DFT results

Crystal & Space group & Case & Functional & Remark & Result \\
\hline
Ba$_3$Pd$_2$Ga$_2$ & Immm, No. 71 & (100) surface plane, 8.7 Å thick layer & HSE & - & work function 2.58 eV \\
Rh$_6$CoNiAl$_8$ & I4/mmm, No. 139 & - & LDA & doubtful: it includes the strain energy of another functional's geometry & energy of mixing from Rh3CoAl4 and Rh3NiAl4 in the P4/mmm structure 1.120 meV/atom \\
Ni$_3$S$_4$ & I4$_1$/amd, No. 141 & point defect Mn$_\text{Ni}$ (4-fold site), substituted fraction x = 1/12 & r²SCAN & - & lattice constant a 6.623 Å; lattice constant c 9.408 Å; mean distance from the doped site to its 4 nearest neighbours 2.098 Å; change in volume per atom -0.205 % \\
Cu2HgSiSSe3 & Cm & (010) surface, 12.0 Å film & HSE & - & ionization energy 6.14 eV \\
TaCuZn$_2$ & P4/mmm, No. 123 & (110) surface plane, 7.9 Å thick layer & MS1 & doubtful: it includes the strain energy of another functional's geometry & surface energy 1.89 J/m2 \\
TeP$_2$O$_6$F$_2$ & P$\bar{3}$, No. 147 & - & SevenNet-l3i5+D3(BJ) (machine-learned potential) & without LO-TO splitting & highest zone-center phonon frequency 998 cm-1 \\
ScAu$_5$ & P$\bar{6}$2m, No. 189 & (10$\bar{1}$0) surface plane, 17.3 Å thick layer & r²SCAN & - & work function 4.66 eV \\
beta′-MoO$_3$ & - & point defect Ir$_\text{Mo}$ (site 1 of 2), substituted fraction x = 1/8 & r²SCAN & - & lattice constant a 7.320 Å; lattice constant b 7.419 Å; lattice constant c 10.46 Å; mean distance from the doped site to its 4 nearest neighbours 1.867 Å; change in volume per atom -2.988 % \\
CoNi & Pmmn, No. 59 & neutral point defect v$_\text{Co}$ (next to 4 Co and 8 Ni), periodic cell with 24 atoms & PBEsol+DMFT & - & largest lasting moment of a d shell in the paramagnet 1.141 μB; largest instantaneous moment of a d shell 1.716 μB \\
SnGeSi$_2$O$_8$ & P$\bar{4}$, No. 81 & neutral point defect v$_\text{Si}$, 48-atom supercell, elemental reference states & r2SCAN+D3(BJ)-ATM & doubtful: it includes the strain energy of another functional's geometry & formation energy 15.45 eV \\
HfZr$_3$N$_2$ & Cmmm, No. 65 & point defect Nb$_\text{Hf}$, substituted fraction x = 1/4 & HSE & - & density of states within about 0.4 eV of the Fermi level 0.337 states/eV per atom \\
Hf$_5$Fe$_2$Au & I4/mcm, No. 140 & point defect Zr$_\text{Hf}$ (14-fold site), substituted fraction x = 1/20 & GAM & doubtful: it includes the strain energy of another functional's geometry & substitution energy 0.14 eV \\
Ti$_6$In$_2$O & P$\bar{3}$m1, No. 164 & (10$\bar{1}$0) surface plane, 20.3 Å thick layer & vdW-DF3-opt2 & - & work function 4.35 eV \\
Hf$_3$NbAl$_2$C$_2$ & P3m1, No. 156 & - & MS2 & - & density of states within about 0.4 eV of the Fermi level 0.320 states/eV per atom \\
GaAl$_6$P$_6$As & R3m, No. 160 & neutral point defect v$_\text{Al}$ (site 3 of 6), periodic cell with 42 atoms & r2SCAN+D3(BJ) & - & net spin moment of the cell 2.921 μB; largest spin moment on one atom 0.398 μB \\
Pb$_4$S$_2$SeTe & P$\bar{1}$, No. 2 & neutral point defect v$_\text{Pb}$ (next to 3 S and 3 Se), 32-atom supercell, elemental reference states & r²SCAN & - & formation energy 2.51 eV \\